Calculated properties

1. Mo(C$_{6}$H$_{6}$)$_{2}$ on non-crystalline SiO$_{2}$ with 4.1 F per nm², intact molecule, surface coverage 0.69 nm^-2: r2SCAN+rVV10 (remark: one small patch, and a learned potential made the glass; the surface is metastable, as it has a lower form) deformation energy of the substrate 0.07 eV, adsorbate deformation energy 0.02 eV, interaction energy of the deformed adsorbate and surface -0.73 eV, adsorption energy contribution from nonlocal vdW correlation -0.57 eV
2. Al(CH3)2Cl/NiAl(110) (clean surface), intact molecule, surface coverage 1.08 nm^-2: r2SCAN+rVV10 deformation energy of the substrate 0.10 eV, adsorbate deformation energy 1.16 eV, interaction energy of the deformed adsorbate and surface -2.51 eV, adsorption energy contribution from nonlocal vdW correlation -0.40 eV